Na2AlSi3O8(OH) in P-1 by r2SCAN meta-GGA → rigidity modulus 34.6 GPa, elastic modulus 85.8 GPa, lateral contraction ratio ν 0.24, calculated density 2.53 g/cm3, incompressibility K 53.5 GPa, elastic anisotropy index Aᵁ 0.47; vs experiment: density 2.5 g/cm³ (ussingite)